{"compound": "amorphous multicomponent oxide with In, Ga and Zn cations in a mole ratio of 1:1:2", "system": "O atom (bonded to 1 Ga and 3 Zn; 2.97 Å from the defect) at an O vacancy (charge +2; the missing O was bonded to 1 In and 3 Zn; nearest metals Zn at 2.0 Å, Zn at 2.0 Å, Zn at 2.3 Å, In at 2.4 Å and In at 3.3 Å)", "method": "DFT-r2SCAN", "remark": "not checked against measurements; a learned potential made the glass; includes a lasting rearrangement of the glass; without the cell's charged background, about 0.2 eV higher per unit of positive charge; with the core hole its sign may differ", "initial-state O 1s binding-energy shift (relative to its element's mean in the defect-free film) [eV]": 0.63, "initial-state O 1s binding-energy shift (relative to the same atom without the defect) [eV]": 0.30}
{"compound": "amorphous In-Ga mixed oxide with a molar In-to-Ga ratio of 1:1", "system": "O atom (bonded to 2 In and 1 Ga; 3.06 Å from the defect) at an O vacancy (charge +2; the missing O was bonded to 1 In and 2 Ga; nearest metals Ga at 1.8 Å, In at 2.3 Å, Ga at 2.7 Å, Ga at 2.8 Å and In at 3.2 Å)", "method": "DFT-r2SCAN", "remark": "not checked against measurements; a learned potential made the glass; includes a lasting rearrangement of the glass; without the cell's charged background, about 0.2 eV higher per unit of positive charge; with the core hole its sign may differ", "initial-state O 1s binding-energy shift (relative to its element's mean in the defect-free film) [eV]": -0.51, "initial-state O 1s binding-energy shift (relative to the same atom without the defect) [eV]": -0.10}